Calculated properties

| crystal | system | theory | force pulling the fragment of 1 Al and 1 Cl back (at 171.07 fs) [eV/Å] | force pulling the fragment of 1 Al and 1 Cl back (at 221.72 fs) [eV/Å] | force pulling the fragment of 1 Al and 1 Cl back (at 284.05 fs) [eV/Å] | force pulling the fragment of 1 Al and 1 Cl back (at 346.38 fs) [eV/Å] |
|---|---|---|---|---|---|---|
| initially bare Al(111), then modified (added Cl: 7.3 per nm²) | recoil ejection of AlCl from the surface, kick along the outward normal to the group fragment of 1 Al and 1 Cl as a whole with ligands that it shared with its neighbours, which has 8 Al-Al and 1 Cl-Al bonds to the surface and whose Al lies 5.72 Å below the highest atom, 0.83 nm² cell at 0 K, one trajectory after a recoil of 3.503 eV | r²SCAN molecular dynamics | 0.43 | 0.22 | 0.02 | 0.05 |